Simulation summary

crystal & symmetry & system & functional & result \\
\hline
Th3P4-type La$_3$Se$_4$ & - & - & r²SCAN & ρ$_{calc}$ 6.45 g/cm^3; formation energy ΔE$_{cp}$ relative to the most competing phases 18 meV atom⁻¹; cohesive energy E$_c$ 5.43 eV per atom; density of states at the Fermi level 0.97 per eV per atom \\
Hg7Zn24GeSe32 & Cm & - & HSE06 & calculated energy band gap 1.1 eV \\
ordered Mg$_{1.5}$Zn$_{0.5}$Au & Cmmm, no. 65 & (131) face & r²SCAN & surface formation energy 0.9 J/m^2 \\
Sr & Fm$\bar{3}$m, no. 225 & (100) face & r2SCAN+rVV10 & surface formation energy 0.4 J/m^2 \\
Al2SbAs & I-42d & - & r2SCAN+rVV10 & shear modulus G 38 GPa; E 95 GPa \\
Nb6Pd7 & R-3m & (10-14) surface & r²SCAN & surface formation energy 1.9 J/m^2 \\
NaHgGe & P2$_1$/c, no. 14 & - & r²SCAN & B$_0$ 33 GPa \\
spinel ZnGa2O4 & Fd-3m & - & r2SCAN+U & E$_f$ -2.1 eV per atom \\
CdGa$_4$Sb$_4$S & I$\bar{4}$, no. 82 & - & r²SCAN & ρ$_{calc}$ 5.38 g/cm^3; formation energy ΔE$_{cp}$ relative to the most competing phases 106 meV atom⁻¹; cohesive energy E$_c$ 2.80 eV per atom \\
AlTi$_2$O$_5$ & Cmcm, no. 63 & (110) face & r2SCAN+rVV10 & electron work function 3.7 eV \\
Be$_2$PN$_3$ & Cmc2$_1$, no. 36 & - & r²SCAN & shear modulus G 195 GPa; E 456 GPa \\
Al$_2$GeTe & I$\bar{4}$2d, no. 122 & - & HSEsol & E$_f$ -0.3 eV per atom \\